According to r²SCAN, Al at the Σ7(321)[-111] symmetric tilt GB in bcc Mo (replacing Mo, 1.08 solute atoms per nm²) has a shortest Al-Mo distance of 2.55 Å, a Bader charge of the Al solute of 1.16 e and an expansion normal to the boundary, relative to the clean one of -0.03 Å.